Computed values

r²SCAN + T-matrix run on m-hafnium oxide, point defect H_i, q = +1 (remark: not checked against measurements; the defect's scattering is probably a little low; a charged defect's resonance can depend on the cell's size; the host's anharmonic force constants fit less well than usual) finished: lowest phonon scattering resonance frequency (sharp or broad) from phase-shift analysis = 8.1 THz
harmonic transition-state theory on optB88-vdW//rev-vdW-DF2 run on cyclo[CH2CHCHCH2CHCHCHCH](ads) → cyclo[CCH2CHCHCHCHCH2CH](ads) + H(ads) over Al/Cu-terminated θ-CuAl2(101) (remark: the same calculation in rev-vdW-DF2 missed its lab check on barriers) finished: log10 of the reactive sticking coefficient at 300 °C = -5.7